{"formula": "free-standing Hf0.5Zr0.5O2 slab (parent phase: polar orthorhombic Pca21, orientation: (100), cation layers: 6)", "case": "polar axis c, Hf and Zr in alternate planes, 1×2 cell, bare, doped with 2 Gd for Hf and 1 O vacancy per 51 Å² cell, dopants in the middle layers", "xc": "LDA on r²SCAN+rVV10 geometries", "remark": "not checked against measurements; the doped film is only metastable", "solution energy relative to bixbyite Gd2O3 and monoclinic HfO2 [eV per Gd]": 0.454}
{"formula": "unsupported (-111) nanosheet comprising 6 cationic layers of m-HfO2 (P21/c)", "case": "clean surfaces, 2 Gd substituting for Hf and 1 O vacancy per 44 Å² cell, dopants in the surface cation layer", "xc": "LDA on r²SCAN+rVV10 geometries", "remark": "not checked against measurements", "solution energy relative to bixbyite Gd2O3 and monoclinic HfO2 [eV per Gd]": -0.500, "dopant-induced shift in the vacuum-level step ΔE_vac (dopant side minus far side) [eV]": -1.14}
{"formula": "free-standing ZrO2 slab (parent phase: polar orthorhombic Pca21, orientation: (100), cation layers: 6)", "case": "polar axis [001], bare (1×2) slab, 2 Gd on Zr sites and 1 oxygen vacancy per 51 Å², dopants in the topmost cation layer", "xc": "r²SCAN on r²SCAN+rVV10 geometries", "remark": "not checked against measurements; the doped film is only metastable", "solution energy relative to bixbyite Gd2O3 and monoclinic ZrO2 [eV per Gd]": 0.208, "dopant-induced shift in the vacuum-level step ΔE_vac (dopant side minus far side) [eV]": -0.78}